{"formula": "Hg2SSe", "sg": "P3m1", "xc": "PBEsol", "formation energy [eV/atom]": -0.18}
{"formula": "GeSiO4", "sg": "C2221", "case": "(110) surface, 10.0 Å film", "xc": "HSE06@PBE", "ionization potential [eV]": 9.44}